Calculated properties

Formula	Symmetry	System	measured	Functional	Result
R-Nb2O5	C2/m	+2% biaxial strain in the (010) plane	unstrained Nb2O5 (phase not stated): band gap 3.4 eV (approximate)	vdW-DF2	theoretical band gap E_g 2.48 eV
iron digermanide	P4_2/mnm	-	FeGe2 (tetragonal, I4/mcm): density 7.7 g/cm³	r2SCAN	ρ 6.787 g/cm3; nearest-neighbor distance averaged over all atoms 2.300 Å; lattice constant a 5.797 Å; unit-cell parameter c 2.928 Å; min. NN distance for Fe 2.300 Å
Pt4AgPdPb2	C2/m	lattice fixed to that of Pt4AgPdGe2	-	PBEsol	near-Fermi-level density of states (DOS, window half-width ≈ 0.2 eV) 0.331 states/eV per atom
Au3In	I4/mmm	-	-	PBEsol	formation energy from the elements -0.15 eV per atom
NaLaSn2O6	P4/mmm	-	-	r2SCAN	formation energy from the elements -2.36 eV per atom
VHf4S4Se6	P3m1	-	-	rev-vdW-DF2	ρ 6.695 g/cm3; nearest-neighbor distance averaged over all atoms 2.581 Å; lattice constant a 3.621 Å; unit-cell parameter c 29.86 Å; ⟨d_NN⟩ (Hf site, 6-fold coordination) 2.625 Å
CoAu5	P4/mmm	ε_biax = -0.75% in the (001) plane	-	PBEsol	lattice constant a 2.818 Å; unit-cell parameter c 12.03 Å; ρ 18.14 g/cm3; nearest-neighbor distance averaged over all atoms 2.737 Å; minimum distance from Au to its nearest neighbors 2.656 Å; longest Au–X distance (X = first-shell neighbor) 2.923 Å
Ni3Co2	Cmmm	lattice fixed to that of Rh3Co2	-	AM05	magnetic moment per atom 1.12 Bohr magnetons per atom
TlVF8	Amm2	-	-	HSE06	theoretical direct gap E_g,dir 4.191 eV; median of the energy distribution of optical transitions 8.581 eV
SrCaRh2In8	Pmm2	-	-	PET-OMat-S (machine-learned potential)	average volume per atom 24.2 Å^3/atom
CaCuF6	R-3	-	-	GAM	magnetic moment per atom 0.12 Bohr magnetons per atom
Nb5Ag	Cmmm	uniaxial strain ∥ [001]: +0.8%	-	r2SCAN	longest Ag–X distance (X = first-shell neighbor) 3.398 Å; avg. transverse strain ε_T -0.294 %